DFT results

formula  space group  case  method  result
W3TiS6Te2  Imm2, orthorhombic  -  r²SCAN  calculated band-gap energy 0.0 eV
BaMg2Cd3  P4/mmm, tetragonal  -  HSE  lowest optical-branch frequency at the BZ center (negative for an imaginary mode) 55.88 cm⁻¹
Co2FeSi  Pm-3m, cubic  -  PBEsol+DMFT  calculated band-gap energy 0.0 eV
Pt5CoCu4Bi2  Cm, monoclinic  -  GGA-PBEsol  mean density of states in a window of roughly ±0.4 eV centred on EF 0.628 states/eV per atom; spin polarization P close to the Fermi level -36.31 %; largest atomic spin magnetic moment 1.736 μB
stannite Cu2HgSiTe4  I-42m  at 4 GPa  GW (G0W0@r2SCAN)  calculated minimum direct band gap 0.844 eV
C4H6N2Se4  P-1, triclinic  P = 1 GPa  r2SCAN+D3(BJ)-ATM  V/N 13 A^3/atom
Fe2CoGe  F-43m  +1% biaxial strain in the (110) plane  GGA-PBEsol  orbital magnetic moment of the most magnetic element 0.035 μB; strain energy 2.708 meV atom⁻¹; ⟨σ∥⟩ (tension positive) 3.823 GPa
BaSnF6  Fm-3m, cubic  (111)-plane biaxial strain: +1.6%, cell clamped out of plane  B3LYP  calculated minimum direct band gap 8.137 eV